Simulation summary

| Formula | System | Theory | Remark | Result |
|---|---|---|---|---|
| amorphous SiO₂ with 4.1 OH/nm² | reaction O-Si(nPr)(OMe)2* + H2O → O-Si(nPr)(OH)(OMe)* + MeOH (co-reactant's ligand exchange; following O-H* + Si(nPr)(OMe)3 → O-Si(nPr)(OMe)2* + MeOH; the grafted Si is bonded to one O of the surface), surface cell area 1.45 nm² | r²SCAN+rVV10 | one patch of a glass that a learned potential made | minimum possible magnitude of the imaginary frequency at the saddle point 375 1/cm |
| amorphous Al₂O₃ with 7.2 OH/nm² | reaction C4H10O3P* + H* → BuPO3H2 at a full inhibitor layer of butylphosphonic acid (bound by BuPO3H2 + OH* → PC4H10O3* + H2O; 5.4 per nm²), 1.11 nm² surface unit cell | r²SCAN+rVV10 | one patch of a glass that a learned potential made; the slab has a lower form | lower limit on the imaginary-mode wavenumber at the TS 1123 1/cm; ΔZPE‡ -0.06 eV |
| Ge(111), with one H on each top Ge atom | etch step (*Ge)SiI3 + HF(g) + H2O(g) → *GeH + H2O(g) + SiI3F(g) (HF breaking the last Si-Ge back bond, with H2O as the proton's relay), 1.25 nm² cell | r²SCAN+rVV10 | the saddle covers only part of the step; so low a frequency is only rough | lower limit on the imaginary-mode frequency νi at the saddle point 87 1/cm |
| Si₀.₅Ge₀.₅(100) 2×1 with a single H bonded to each dimer atom | etch step (*Si)2(*SiH)GeF + HF(g) + H2O(g) → (*Si)2GeF2 + *SiH2 + H2O(g) (HF breaking the Ge-Si dimer bond, with H2O as the proton's relay), bonded neighbors of one Ge in the initial state: F (1.76 Å), Si (2.40 Å), Si (2.41 Å), Si (2.45 Å), lateral cell area 1.22 nm² | r²SCAN+rVV10 | one random arrangement of the alloy | lower bound on the imaginary frequency of the first-order saddle point 189 1/cm |